## MgTa2N3 (P63/mcm)
G₀W₀@HSE06 with spin-orbit coupling results
inversion energy by G0W0 (negative if inverted): -0.04 eV
margin of the class by G0W0: 0.04 eV

## HfMo2 (Fd-3m)
G₀W₀@HSE06 with spin-orbit coupling results
inversion energy by G0W0 (negative if inverted): -2.32 eV
margin of the class by G0W0: 0.27 eV

## TiRuSi (Pnma)
G₀W₀@HSE06 with spin-orbit coupling results
inversion energy by G0W0 (negative if inverted): 0.42 eV
margin of the class by G0W0: 0.42 eV

## AgPSe (Pnma)
G₀W₀@HSE06 with spin-orbit coupling results
inversion energy by G0W0 (negative if inverted): 0.28 eV
margin of the class by G0W0: 0.28 eV